First-principles data

We ran vdW-DF2 on CdClI [No. 12] and found that its formation energy is -1.1 eV per atom.
When Pt5NiGeSi2 [No. 119] is calculated with GGA-PBEsol, the formation energy is -0.6 eV per atom.
We ran GGA-PBEsol on Ca3Ag2Ga [No. 123] and found that its formation energy is -0.3 eV per atom.
When silver(II) sulfate (AgSO4) [No. 82] is calculated with MACE-MPA-0 (machine-learned potential) (remark: doubtful: it relaxed to a cell whose proportions differ from the given one's by over 8%), the formation energy is -1.1 eV per atom.
When Ag4Cu5Al3 [P3m1] is calculated with AM05 (remark: doubtful: it includes the strain energy of another functional's geometry), the formation energy is -0.1 eV per atom.
We ran r²SCAN on MnCo2In3 [P4/mmm] and found that its formation energy is 0.1 eV per atom.
When BaCo2Ga5 [No. 71] is calculated with r²SCAN, the formation energy is -0.3 eV per atom.
When ordered Mg0.25Zn0.5Hg0.25S0.25Te0.75 [No. 6] is calculated with r²SCAN, the formation energy is -0.6 eV per atom.
When ordered MgZnHf0.5Ti0.5Ir [No. 115] is calculated with GGA-PBEsol, the formation energy is -0.4 eV per atom.
We ran r²SCAN on Ti5Mo4Co [No. 123] and found that its formation energy is -0.1 eV per atom.
We ran SCAN on Ca3PClBr2 [No. 123] and found that its formation energy is -2.2 eV per atom.
When SnZr2Se3Te2S [No. 8] is calculated with rev-vdW-DF2, the formation energy is -0.9 eV per atom.
When AgAuIn8 [C222] is calculated with rVV10 (remark: doubtful: it includes the strain energy of another functional's geometry), the formation energy is 0.0 eV per atom.
When IrNi5CuAu [No. 71] is calculated with r²SCAN (remark: doubtful: it includes the strain energy of another functional's geometry), the formation energy is 0.1 eV per atom.
We ran PET-MAD-S 1.6 (machine-learned potential) on SrLa3Te4 [Cmmm] and found that its formation energy is -1.9 eV per atom.
When ordered In0.5Al0.5Se [No. 123] is calculated with HSE06 (remark: doubtful: it includes the strain energy of another functional's geometry), the formation energy is -0.4 eV per atom.
We ran r²SCAN on Li2PbGeS3Se [Cc] and found that its formation energy is -0.9 eV per atom.
We ran MACE-MPA-0 (machine-learned potential) on BaPtIrGe2 [I-4m2] and found that its formation energy is -0.6 eV per atom.
We ran PET-OMat-S (machine-learned potential) on Ti3Rh4Ni [P4/mmm] and found that its formation energy is -0.6 eV per atom.
When MgScBi [P4/nmm] is calculated with HSE06 (remark: doubtful: it includes the strain energy of another functional's geometry), the formation energy is -0.5 eV per atom.
When metacinnabar (mercury sulfide) is calculated with vdW-DF3-opt2 (remark: doubtful: it includes the strain energy of another functional's geometry), the formation energy is -0.2 eV per atom. In experiments on HgS (F-43m), the formation enthalpy is -12.9 kcal/mol, or -0.2797 eV/atom (metacinnabar).
When ordered Ga1.5Al0.5NSb [No. 6] is calculated with SCAN+rVV10 (remark: doubtful: it includes the strain energy of another functional's geometry), the formation energy is -0.2 eV per atom.
We ran HSE06 on Fe5Co2Pd [R3m] and found that its formation energy is -0.2 eV per atom.
When ordered NaCdGe0.5Sn0.5 [No. 187] is calculated with GGA-PBEsol, the formation energy is -0.1 eV per atom.
We ran GGA-PBEsol on YGeTaO6 [No. 102] and found that its formation energy is -2.7 eV per atom.
We ran MACE-MPA-0 (machine-learned potential) on Ru3CuAl2 [No. 156] and found that its formation energy is -0.1 eV per atom.
When FeAu3C6N6 [No. 162] is calculated with GGA-PBEsol, the formation energy is 0.5 eV per atom.
We ran SCAN+rVV10 on Nb3Cr8Zn [P3m1] (remark: doubtful: it includes the strain energy of another functional's geometry) and found that its formation energy is 0.2 eV per atom.
When Ga4Al2As3Bi3 [No. 156] is calculated with PET-OMAD-S (machine-learned potential), the formation energy is -0.1 eV per atom.
We ran LDA on KLiTlSb [R3m] and found that its formation energy is -0.4 eV per atom.
We ran LDA on Sc4FePd [P4/mmm] (remark: doubtful: it includes the strain energy of another functional's geometry) and found that its formation energy is -0.3 eV per atom.
We ran HSE06 on Ti2Pd2GaSb [Ama2] and found that its formation energy is -0.7 eV per atom.